crystal  symmetry  method  remark  formation energy [eV per atom]
tetragonal Co2 Rh1 Ta1  P4/mmm  PET-OMat-S (machine-learned potential)  -  -0.34
monoclinic Co1 Ni3 Sn3  Cm  MACE-MPA-0 (machine-learned potential)  -  -0.03
SrCuPb  P63/mmc  DFT-PBEsol  -  -0.25
tetragonal Mg1 Rh2 Ta1  P4/mmm  PBEsol+SOC  doubtful: it relaxed to a cell whose proportions differ from the given one's by over 8%  -0.53
tetragonal Cd2 Ga1 Li1 Te4  I-42m  WC  doubtful: it includes the strain energy of another functional's geometry  -0.47
trigonal Au4 Cd3 Nb2  P-3m1  DFT (LDA)  doubtful: it includes the strain energy of another functional's geometry  -0.01
wurtz-stannite Cu2ZnGeSe4  -  DFT-r2SCAN  -  -0.43
orthorhombic Hg2 Mg2 S3 Te1  Pmmm  PET-OMat-S (machine-learned potential)  -  -0.54